Simulation summary

With M08-SO, we obtain for ZrTiS4 [P2/m, monoclinic] (biaxially strained by +3% in the (100) plane, cell otherwise fixed) a computed electronic band gap of 3.77 eV.
Calculations on Al8C2S7O [Cm, monoclinic] (+1.5% (010) biaxial strain) with DFT-HSE06 yield a length of lattice vector a of 10.12 angstrom, a unit-cell parameter b of 6.620 angstrom, a length of lattice vector c of 10.23 angstrom, a theoretical density of 2.333 g/cm3, a mean nearest-neighbour distance of 2.064 angstrom and a minimum first-shell coordination distance d_min of S of 2.232 angstrom.